## amorphous In-Ga-Zn oxide (In:Ga:Zn = 2:3:1), O vacancy (charge +2)
r2SCAN results
remark: not checked against measurements; a learned potential made the glass; without the cell's charged background, about 0.2 eV higher per unit of positive charge; with the core hole its sign may differ; some sites include a lasting rearrangement of the glass
mean of 7 per-site averages of the initial-state O 1s XPS binding energy shift for oxygen within 4 Å of the defect, with respect to the same atoms in its absence: 0.20 eV
minimum over 7 defect sites of the mean initial-state O 1s core-level binding-energy shift of O atoms within 4 Å of the defect, relative to the same atoms without the defect: -0.11 eV
initial-state O 1s binding energy shift (averaged over O atoms within 4 Å of the defect, relative to the same atoms in the defect-free structure, maximum of 7 sites): 0.46 eV